TeSeO4 in P-4, no. 81 by r²SCAN -> total magnetic moment per atom 0.0 μB per atom